the aqueous conversion of [Hf(C7H3NO4)(OH)2(H2O)2] (pentagonal bipyramidal, singlet, ligand bound by 2 carboxyl O and 1 ring N) to [Hf(C7H3NO4)(OH)2(H2O)3] (dodecahedral, singlet, ligand bound by 2 carboxyl O and 1 ring N) (balanced by liquid water; ligand, in any protonation state: dipicolinate) was studied in r²SCAN-D4/SMD//B3LYP-D4 with no outer waters (remark: not checked against measurements), where its standard ΔG at 25 °C equals 19.5 kJ mol⁻¹. Mg at the Σ3 (112)[1-10] symmetric tilt grain boundary in fcc Ir (substituting for Ir, 2.76 solute atoms per nm²) was studied in r2SCAN, where its shortest magnesium-iridium distance equals 2.69 Å, its Bader-analysis charge state of the magnesium solute (negative = electrons gained) equals 1.64 e and its change in grain boundary normal expansion with respect to the clean boundary equals 0.00 Å. Within r2SCAN, a free-standing (0001) nanofilm (thickness 1.32 nm) of NbSi2 [No. 180] (at 300 K, for charge transport in the [11-20] direction in a slab of 6 atomic planes) (remark: not checked against measurements) is found to have a ballistic Landauer conductance per unit width at μ − EF = -0.2 eV of 8.32 G₀/nm, a ballistic Landauer conductance per unit width at μ − EF = -0.1 eV of 8.70 G₀/nm, a ballistic Landauer conductance per unit width at μ − EF = +0.1 eV of 7.57 G₀/nm and a ballistic Landauer conductance per unit width at μ − EF = +0.2 eV of 7.58 G₀/nm. interstitial hydrogen near the 4H-SiC(11-20)/SiO2 interface (6.8 Å into 4H-SiC from interface 1, configuration with 1 C + 1 Si neighbours in the +1 state and 4 Si neighbours in the -1 state) was studied in HSE06 (remark: one site in one model; its depth differs with its charge; this method missed its lab check), where its thermodynamic charge-state transition energy (+1/-1) measured from the valence band top of 4H-SiC equals 1.82 eV, its energy of the 4H-SiC CBM above the +1/-1 transition level equals 1.32 eV, its E(+1/-1) − EV, with EV of amorphous SiO2 equals 4.20 eV and its CTL (+1/-1) depth below the a-SiO2 CBM equals 3.27 eV. The Al_i defect in cubic Y2O3 (most stable configuration on the diffusion path) was studied in PBEsol (remark: a rival form or path lies close; not checked against measurements), where its lowest of the three principal elastic dipole components, charge +1, Fermi level pinned to the VBM (positive = lattice dilation) equals 4.4 eV, its intermediate principal double-force moment of the defect (elastic dipole, positive = expansive), charge +1, Fermi level at the top of the valence band equals 4.4 eV and its most positive principal value of the elastic dipole tensor for charge state +1, Fermi level pinned at the VBM (positive for an expansive defect) equals 17.0 eV. The band of the skeletal bend at N bonded to two C, Ge and Hf (mixed with the skeletal bend at Ge bonded to three Ge and N; rock of CH3 bonded to C; the highest in wavenumber of 3 such; one mode per cell) at the reacting site after the step Hf(NEtMe)4 → Hf(NEtMe)3* + NEtMe* on p(2×2) buckled-dimer reconstruction of clean Ge(100) (simulation cell of 1.3 nm²) was studied in rev-vdW-DF2 (remark: not checked against measurements; the product may have lower forms), where its IR band intensity per simulation cell (electric field along the surface normal) equals 0.0 km/mol. An isolated [110] wire in vacuum, 0.87 nm in diameter, of Co [No. 225] (14 atoms per unit cell) was studied in PBEsol, where its fraction of bulk bonds broken in the ideal cut (bond cutoff 2.94 Å) equals 25 % and its proportion of under-coordinated atoms in the unrelaxed, as-cut geometry equals 71 %. MoCl5 adsorbed on Si(111)-(1×1)-Cl with monolayer Cl termination of the top Si atoms (molecular adsorbate, areal density 0.87 nm⁻²) was studied in r²SCAN+rVV10 (remark: the gap nearly closes, so it's sensitive to the cell and method), where its Bader net charge on the adsorbed molecule or its fragments equals 0.00 e, its vacuum energy level shift on adsorption equals -0.16 eV and its absolute Hirshfeld spin moment of the adsorbate equals 1.00 Bohr magnetons. Within r2SCAN, an ordered alloy with Mn substituting for 1 of 8 Ti atoms in TiN [No. 225] (neutral Ti7MnN8 cell of symmetry Fm-3m) (remark: good to about 1 Å³) is found to have a misfit volume per Mn solute atom with respect to the pure host of 1.4 Å^3. The Y_La-Y_La complex in A-La2O3 (charge -1, spin 1/2, about C1 symmetry, nucleus: La with 7 O at 2.35 to 2.89 Å, with the most spin) was studied in PBEsol on HSE06 geometries (remark: the defect's images may have set the spin's place; the isotropic part lacks core polarization), where its ¹³⁹La Fermi contact hyperfine coupling equals 2.65 MHz and its axial component T of the ¹³⁹La A-tensor (A∥ = a_iso + 2T) equals 5.94 MHz. The reaction Si-O + NH3 → Si-NH2 + H-O of one molecule with one Si-O bond in amorphous SiOₓ with x = 1.5 (modelled as Si44O66) (at one 1.63 Å bond picked as typical, with the attacked Si bonded to 4 O, and the leaving O to 2 Si at an angle of 156° to the bond) was studied in r²SCAN on r²SCAN+rVV10 geometries (remark: not checked against measurements; the glass is a bond-switching model), where its E(pre-reaction complex) − E(empty glass) − E(free molecule) equals -0.15 eV. Within r²SCAN+rVV10, P21/c-phase HfO2 with 6.25% of the cation sites taken by Al and 3.12% of the anion sites taken by H (cell and ions relaxed to zero stress, single Hf30Al2O62H2 SQS cell) is found to have a mass density ρ of 9.792 g cm⁻³ and an effective polar phonon wavenumber of 356 cm-1. The Au_Zn defect in cubic ZnSe (M_tot = 2 μ_B at q = +1, M_tot = 1 μ_B at q = 0) was studied in DD-r²SCAN + one-dimensional multiphonon theory with HSE06 coupling (remark: from an extrapolated curve; near or past the s-wave limit, so it only shows fast capture; such values missed their lab check badly, and real capture can be far faster), where its direct nonradiative multiphonon hole capture cross section at room temperature, initial charge state 0 equals 5.3e-14 cm². Within r2SCAN, Ge_Al at the Σ3 (112)[1-10] STGB in CsCl-type RhAl (1 solute atom per 0.87 nm²) (remark: not checked against measurements) is found to have a Rice-Wang ΔW_sep per solute, most favorable free-surface site on either side of the fracture (< 0 embrittling) of -1.12 eV, a solute-induced change in work of separation, with the solute at its most stable site on either fracture surface of -0.21 J m-2 and a free-surface segregation energy ΔE_seg^FS in RhAl, relative to the solute on a substitutional bulk site, for the most stable site on either fracture surface (negative = segregation favored) of -1.66 eV. Mg on Al's site next to a vacancy of Al in wurtzite AlN [P63mc] (charge -1, spin 3/2, about Cs symmetry, nucleus: Al with 4 N at 1.83 to 1.90 Å, 3.88 Å from the atom with the most spin, mean of 2 alike) was studied in PBEsol on HSE06 geometries, where its quadrupole coupling constant CQ(²⁷Al) equals -6.49 MHz and its Voronoi atomic spin population ρ equals 0.004 electrons. An O atom (in C5MoO5; bonded to C; O-C 1.13 Å) of reacted Mo(CO)6 (split into C5MoO5 (on Pt) and CO (on Pt)) on adsorbate-free Pt(111) (adsorbate coverage of 0.94 per nm²) was studied in r²SCAN on r²SCAN+rVV10 geometries (remark: other products may be lower; a charge-transfer final state, so the main line may lie higher), where its atoms-in-molecules (AIM) charge on O with the core vacancy present and its charge counted equals -0.69 e and its number of electrons gained by the adsorbate on core-hole formation from Bader analysis, which overestimates the charge transfer equals 0.95.